Computed values

Calculations on the monoclinic LaTaO$_4$(001)/orthorhombic LaGaO$_3$(001) heterointerface, lattice match 4 with r2SCAN+rVV10 with HSE06 band edges yield a valence band lineup (LaTaO$_4$ measured from LaGaO$_3$) of 0.242 eV and a conduction band lineup (LaTaO$_4$ measured from LaGaO$_3$) of -0.264 eV.
Calculations on tetragonal ZrS(001)/cubic Cu(110), lattice match 4 with r2SCAN+rVV10 yield a work per unit area to separate the interface into two free surfaces of 1.48 J/m^2, a shortest interatomic distance across the interface of 2.22 Å and a CPD of -1.13 eV.
Calculations on orthorhombic Ba$_3$P$_4$(010)/rhombohedral Sr$_2$NI(0001) with r2SCAN+rVV10 yield a work per unit area to separate the interface into two free surfaces of 0.289 J/m^2, a shortest interatomic distance across the interface of 3.39 Å and an interface dipole (ID) of -0.687 eV.
Calculations on Fm-3m Al(100) on Amm2 KNbO3(100), fit 2 with r2SCAN+rVV10 yield a shortest interatomic distance across the interface of 1.78 Å and an interface dipole (ID) of 2.21 eV.
With r2SCAN+rVV10, we obtain for cubic NiAl(110)/tetragonal Ba$_2$OTe(001) a shortest interatomic distance across the interface of 2.80 Å and an interface dipole (ID) of 1.80 eV.
With r2SCAN with hybrid band edges, we obtain for amorphous Hf2Y2O7 on 4H-SiC (remark: a learned potential made the glass) a VBO (barrier for holes) of 2.52 eV.
With r2SCAN+rVV10 with HSE06 band edges, we obtain for the cubic K$_2$O(111)/TiO$_2$(100) (P4$_2$/mnm) heterointerface, lattice match 2 a valence band lineup (K$_2$O measured from TiO$_2$) of 2.38 eV and a conduction band lineup (K$_2$O measured from TiO$_2$) of 2.22 eV.
With r2SCAN+rVV10, we obtain for cubic SrPd$_2$(110)/hexagonal Zr$_5$Ge$_3$(10$\bar{1}$0) a work per unit area to separate the interface into two free surfaces of 3.47 J/m^2, a shortest interatomic distance across the interface of 2.43 Å and a CPD of 0.239 eV.
Calculations on monoclinic Y$_2$SiO$_5$(20$\bar{1}$)/trigonal TiS$_2$(0001) with r2SCAN+rVV10 yield a work per unit area to separate the interface into two free surfaces of 0.401 J/m^2, a shortest interatomic distance across the interface of 1.63 Å and an interface dipole (ID) of -1.27 eV.
With r2SCAN+rVV10, we obtain for Pbcn Mo2C(101) on P6/mmm NdGa2(0001) a work per unit area to separate the interface into two free surfaces of 3.22 J/m^2, a shortest interatomic distance across the interface of 2.31 Å and a CPD of -0.318 eV.
Calculations on P4mm BaTiO3(100) on F-43m InP(100), fit 2 with r2SCAN+rVV10 with HSE06 band edges yield a valence band lineup (BaTiO$_3$ measured from InP) of -2.00 eV and a conduction band lineup (BaTiO$_3$ measured from InP) of -0.0984 eV.
With r2SCAN+rVV10, we obtain for Fm-3m Ag(111) on Pcca BiGaO3(100) a shortest interatomic distance across the interface of 2.29 Å and an interface dipole (ID) of 0.671 eV.